DFT results

1. Zr4ONCl4 (space group P-3m1): vdW-DF3-opt2 crystallographic density Dx 5.00 g/cm3, energy relative to the most stable decomposition products 98 meV per atom, N(EF) 0.40 per eV per atom
2. rubidium tetrafluoroborate (space group R3m): r2SCAN meta-GGA crystallographic density Dx 3.04 g/cm3
3. Zr2Pt (space group Fd-3m): r2SCAN meta-GGA crystallographic density Dx 10.04 g/cm3, energy relative to the most stable decomposition products 36 meV per atom, cohesive energy per atom 6.48 eV atom⁻¹, N(EF) 0.63 per eV per atom
4. monoclinic sodium antimony disulfide (space group C2/c): r2SCAN meta-GGA crystallographic density Dx 3.56 g/cm3, energy relative to the most stable decomposition products -55 meV per atom, cohesive energy per atom 3.19 eV atom⁻¹ [experimental value: NaSbS2 (β, NaCl type, high-temperature modification, Fm-3m): density = 3.54 g/cm³ (directly measured, not X-ray density)]
5. Li2CdPd2O4 (space group C2/m): r2SCAN meta-GGA crystallographic density Dx 6.51 g/cm3, energy relative to the most stable decomposition products 75 meV per atom, cohesive energy per atom 3.82 eV atom⁻¹
6. KNaBaH4 (space group I4mm): rev-vdW-DF2 crystallographic density Dx 2.70 g/cm3, energy relative to the most stable decomposition products 17 meV per atom
7. InSbS2 (space group Pc): r2SCAN meta-GGA crystallographic density Dx 4.47 g/cm3, energy relative to the most stable decomposition products 233 meV per atom, cohesive energy per atom 3.03 eV atom⁻¹
8. lithium metathiogermanate (space group Cmc21): r2SCAN meta-GGA crystallographic density Dx 2.47 g/cm3, energy relative to the most stable decomposition products -20 meV per atom, cohesive energy per atom 3.68 eV atom⁻¹